Computed values

According to LDA, La/Ta co-substituted Hf0.5Zr0.5O2 (monoclinic, P21/c) with cation fractions of 6.25% and 6.25%, respectively (polar-phase (001) in-plane lattice, ε_∥ = 0%, this phase in its lowest-energy epitaxial orientation, single quasirandom Hf14Zr14La2Ta2O64 supercell) (remark: not checked against measurements) has an energy relative to the polar Pca21 film of -19.3 meV per formula unit.
At the LDA + Kubo-Greenwood on PBEsol geometries level, cobalt atoms randomly occupying silicon lattice sites in orthorhombic Co2Si (#62) (Mott two-current model, 3.1 in every 100 lattice sites, equivalent to 9% of Si sites, spins initialized ferromagnetically, lattice vibrations neglected, direction-averaged) (remark: may be somewhat high, as the method gives the perfect crystal a resistivity too; spin mixing could raise it; unreliable and perhaps mostly an artifact, as the method gives even the perfect crystal a sizable resistivity; the host has few or slow carriers, so it may be off severalfold; functionals differ widely on it; any ferromagnetism of this host is weak, and may not be real) shows a residual resistivity of 107 μΩ cm and a residual resistivity per defect concentration of 34 μΩ cm per % of sites.
At the r2SCAN+rVV10 level, a Si atom (bonded to N and 3 C) of intact adsorbed SiMe3(NMe2) on amorphous Ta2O5 with 4.7 OH per nm² (coverage 0.79 per nm²) (remark: one small patch, and a learned potential made the glass; the surface is metastable, as it has a lower form; at best metastable, as a reacted form is lower) shows a bond length Si-N of 1.81 Å, a shortest bond length Si-C of 1.86 Å, a longest bond length Si-C of 1.88 Å and a height above the adsorbate-free surface's top heavy atom of -0.4 Å.
At the HSE06 level, Mn on a lattice site in diamond (carbon) (charge 0, spin 1/2, about D2d symmetry, nucleus: C with 3 C at 1.51 Å and 1 Mn at 1.76 Å, 1.76 Å from the atom with the most spin, mean of 4 alike) shows an isotropic ¹³C hyperfine coupling a of -24.9 MHz, an axial ¹³C hyperfine coupling b (A∥ = a + 2b) of -1.75 MHz, a net spin on the atom (in its Voronoi cell) of -0.032 electrons, a net s spin on the atom (in its PAW sphere) of -0.004 electrons and a net p spin on the atom (in its PAW sphere) of -0.033 electrons.